DFT results

With HSE06, we obtain for L12 FePd3 (space group Pm-3m) a volume of 14 Å³/atom.

With r2SCAN, we obtain for tetragonal Ca<sub>2</sub>RhLiN (space group P4/mmm) a volume of 19 Å³/atom.

With MACE-MPA-0 (machine-learned potential), we obtain for monoclinic CdSnO<sub>3</sub> (space group P2<sub>1</sub>/m) (-0.75% uniaxial strain parallel to [010]) a volume of 16 Å³/atom.

Calculations on hexagonal BaCuP (space group P6<sub>3</sub>/mmc) with HSE06 yield a volume of 24 Å³/atom.